According to DFT (r2SCAN), Mn4AlGe (space group No. 26) has a shear modulus of 60.9 GPa, a Young's modulus of 146 GPa, a Poisson ratio of 0.20, a density of 6.24 g/cm³, a hydrostatic bulk modulus of 80.8 GPa and a universal anisotropy index of 0.55.

According to DFT (r2SCAN), V2Co3Ga2 (space group No. 166) has a shear modulus of 76.6 GPa, a Young's modulus of 200 GPa, a Poisson ratio of 0.31, a density of 7.76 g/cm³, a hydrostatic bulk modulus of 171 GPa and a universal anisotropy index of 0.40.

At the r²SCAN+rVV10 level, cesium tellurium iodide (space group No. 225) shows a shear modulus of 7.4 GPa, a Young's modulus of 18.9 GPa, a Poisson ratio of 0.28, a density of 4.81 g/cm³, a hydrostatic bulk modulus of 14.1 GPa and a universal anisotropy index of 0.57. Measurements on it find a density of 4.7 g/cm³ (cubic).

At the DFT (r2SCAN) level, YB (space group No. 123) shows a shear modulus of 55.6 GPa, a Young's modulus of 133 GPa, a Poisson ratio of 0.19, a density of 4.47 g/cm³, a hydrostatic bulk modulus of 71.0 GPa and a universal anisotropy index of 0.52.